CdO in Fm-3m, partner: SrTiO3(001) by PBEsol with HSE06's edges -> Schottky barrier for electrons against SrTiO3(001) by PBEsol with HSE06's edges 2.33 eV, Schottky barrier for holes against SrTiO3(001) by PBEsol with HSE06's edges 1.03 eV